Calculated properties

NaGdIrH6 [F-43m, No. 216]; r²SCAN (remark: the magnetic order is undecided); largest local moment 6.88 μB; magnetization 0.00 T; Fermi-level spin polarization magnitude 0.0 %; magnetic energy difference ΔE = E_other − EFM (lowest-energy other order) -4 meV per magnetic atom
PbTa2O6 (lead metatantalate) [R3m, No. 160]; r²SCAN; E_form -2.71 eV/atom
RbKNaSb [P-3m1, No. 164]; HSEsol; calculated band gap 0.90 eV
Fr2InBr5 [P4/mmm, No. 123]; r²SCAN; magnetization M 0.00 μB per atom
Sb2O2(SO4) [P2_12_12, No. 18]; PBE; E_form -1.31 eV/atom
CsAu (caesium auride) [Pm-3m, No. 221]; evGW0; calculated band gap 2.34 eV; vs observed: optical gap = 2.5 eV (strong excitonic absorption threshold, weaker absorption at lower energies, optical absorption)
FeF3 [R32]; r2SCAN+U; ρ_calc 3.23 g/cm³; energy relative to competing phases 63 meV per atom; vs observed: FeF3 (D0_12, R-3c): density = 3.52 g/cm³
NaNb3O8 (sodium triniobate) [C2/c, No. 15]; r²SCAN; magnetization M 0.00 μB per atom
KAsTe2 [C2/c, No. 15]; a learned potential, on a structure that the potential relaxed and DFT didn't; equilibrium volume V0 from ML force field relaxation only (no DFT relaxation) 36.99 Å^3/atom; MLIP formation energy (MLIP-relaxed structure, no DFT relaxation) -0.446 eV/atom; MLIP energy above competing phases (MLIP-relaxed structure, no DFT relaxation) 70 meV per atom
TaW2As [P4/nmm]; r2SCAN+rVV10; magnetization M 0.00 μB per atom
MnPdF4 [P2_1/c, No. 14]; r2SCAN+U; largest local moment 4.21 μB; magnetization 0.47 T; magnetic energy difference ΔE = E_other − EFM (lowest-energy other order) -71 meV per magnetic atom
Cs3PbO3I [P6_3/m, No. 176]; mBJ; calculated TB-mBJ direct–fundamental bandgap difference ΔEg 0.00 eV
RbAg2VS4 [P-42m, No. 111]; PBE; magnetization M 0.00 μB per atom
TaOI2 [C2/m, No. 12]; r2SCAN+rVV10; ρ_calc 6.97 g/cm³; energy relative to competing phases -15 meV per atom; E_coh per atom 5.00 eV/atom
Yb2O2(CN2) [P-3m1, No. 164]; r²SCAN; ρ_calc 7.50 g/cm³; energy relative to competing phases -44 meV per atom; E_coh per atom 5.93 eV/atom
LiAlO2 (lithium aluminium oxide) [P6_3mc, No. 186]; HSE06; magnetization M 0.00 μB per atom